transition-state theory on RPBE//r2SCAN+rVV10 run on otherwise hydrogen-covered, 2×1-reconstructed (001) surface of silicon, reaction Ga(CH3)2* + H* → GaCH3* + CH4(g) (elimination from an adsorbed fragment; the group's CH3 leaves with the other site's H) at neighbouring atoms of two dimers in one row (Ge-Ga(CH3)2 and Ge-H), 2.36 nm² cell (remark: not checked against measurements) finished: log₁₀(k/s⁻¹) for barrier crossing at 400 °C = -0.1, log₁₀(k/s⁻¹) for barrier crossing at 600 °C = 2.8, log₁₀(k/s⁻¹) for barrier crossing at 800 °C = 4.6, log₁₀(k/s⁻¹) for barrier crossing at 1000 °C = 5.9
transition-state theory on r2SCAN+rVV10 run on NH2-terminated α-cristobalite SiO2(101) at 4.9 NH2 nm⁻², etch step (*O)3Si(OH) + H2O(g) + H2O(g) → (*O)2Si(OH)2 + *OH + H2O(g) (H2O breaking the Si-O back bond, with a second H2O as the proton's relay), 1.63 nm² cell (remark: this method missed its lab check on barriers; a lower path may exist; the surface is metastable, as it has a lower form) finished: log₁₀ of the surface reaction rate constant k (s⁻¹) from the adsorbed state at 25 °C = -14.3, log₁₀ of the surface reaction rate constant k (s⁻¹) from the adsorbed state at 250 °C = -3.2, log₁₀ of the surface reaction rate constant k (s⁻¹) from the adsorbed state at 600 °C = 2.6
transition-state theory on rev-vdW-DF2//r2SCAN+rVV10 run on β-Si3N4(0001) with respective NH2 and NH surface densities of 6.0 and 6.0 nm⁻², reaction N-H* + B(OMe)3 → N-B(OMe)2* + MeOH (first ligand exchange), 1.50 nm² cell (remark: r2SCAN+rVV10 missed its lab check on barriers) finished: log10 k for the surface reaction of the adsorbed reactant (k in s⁻¹, 100 °C) = -2.1, log10 k for the surface reaction of the adsorbed reactant (k in s⁻¹, 200 °C) = 0.8, log10 k for the surface reaction of the adsorbed reactant (k in s⁻¹, 300 °C) = 2.7, log10 k for the surface reaction of the adsorbed reactant (k in s⁻¹, 400 °C) = 4.0
transition-state theory on rev-vdW-DF2//r2SCAN+rVV10 run on hydroxylated α-Al2O3(0001), with 15.3 bridging OH per nm², reaction O-AlMe(OiPr)* + O3 → O-AlMe(OCMe2-OOOH)* (oxidant's insertion; following O-H* + AlMe2(OiPr) → O-AlMe(OiPr)* + CH4; the grafted Al is bonded to one O and one OH of the surface), 1.37 nm² cell (remark: not checked against measurements; a barrierless path may exist; a higher saddle may lie on the way; a lower path may exist; a spin crossing wasn't calculated; an electron probably moves on adsorption; its electronic state is in doubt; one determinant describes ozone poorly; the surface has already gained unpaired spins) finished: log10 k (s⁻¹) for barrier crossing from the adsorbed state, 100 °C = 8.0, log10 k (s⁻¹) for barrier crossing from the adsorbed state, 200 °C = 9.0, log10 k (s⁻¹) for barrier crossing from the adsorbed state, 300 °C = 9.7, log10 k (s⁻¹) for barrier crossing from the adsorbed state, 400 °C = 10.2
transition-state theory on rev-vdW-DF2//r2SCAN+rVV10 run on otherwise uncovered germanium (001) surface with 2×1 periodicity, reaction GaCH3* → Ga* + CH3* (decomposition of an adsorbed fragment; the group's CH3 moves to a surface Ge atom that is two bonds from its site) bridging the two atoms of one dimer (Ge and Ge), 2.56 nm² cell (remark: r2SCAN+rVV10 missed its lab check on barriers; the surface rearranged as it relaxed) finished: base-10 logarithm of the rate constant (s⁻¹) at 300 °C, with the start of the path as the reference state = 5.4, base-10 logarithm of the rate constant (s⁻¹) at 400 °C, with the start of the path as the reference state = 6.5, base-10 logarithm of the rate constant (s⁻¹) at 500 °C, with the start of the path as the reference state = 7.3
transition-state theory on HSE06-D3(BJ)//r2SCAN+rVV10 run on otherwise clean Si(001)-2×1 under −1.5% in-plane strain, reaction SiH3* → SiH2* + H* (decomposition of an adsorbed fragment; the group's H moves to a surface Si atom that is three or more bonds from its site, and its Si atom bonds to a surface Si atom that is two bonds from its site) at the two atoms of one dimer (Si-SiH3 and Si-H), 2.29 nm² cell (remark: r2SCAN+rVV10 missed its lab check on barriers; a bare dimer is flat rather than buckled in some state; a spin crossing wasn't calculated; its electronic state is in doubt) finished: log10 of the rate constant in s⁻¹ at 400 °C = 4.8, log10 of the rate constant in s⁻¹ at 600 °C = 6.6, log10 of the rate constant in s⁻¹ at 800 °C = 7.7, log10 of the rate constant in s⁻¹ at 1000 °C = 8.5